Ga3Ta2Y4C3 (C2/c) was studied in r2SCAN meta-GGA, where its volume equals 18.0 Å³ per atom.